LAK on r2SCAN geometries run on a-InGaZnO4 cooled at a rate of 3 × 10¹² K/s, Zn atom (bonded to 4 O; 3.10 Å from the defect) at interstitial H (charge +1; as a hydroxyl; nearest metals Zn at 2.5 Å, In at 2.6 Å, Ga at 2.9 Å, Zn at 2.9 Å and Zn at 3.1 Å) (remark: such values missed their lab check; a learned potential made the glass; includes a lasting rearrangement of the glass) finished: ⁶⁷Zn NMR quadrupolar coupling parameter C_Q = 33.7 MHz